Crystal	Case	Functional	Remark	Result
extra nickel atom in amorphous SiO2 with an OH content of one group per six Si atoms	Fermi level at mid-gap	PBEsol on r2SCAN geometries	not checked against measurements; the glass is a bond-switching model	most stable charge state 1 e
pristine Ir(111)	band of the Mo-O stretch of O bonded to Ir and Mo (one mode per cell) at the reacting site after the step MoOCl4 → MoOCl3* + Cl*, 1.0 nm² cell	rev-vdW-DF2	such values missed their lab check in r2SCAN+rVV10; the product may have lower forms	harmonic wavenumber 749 cm-1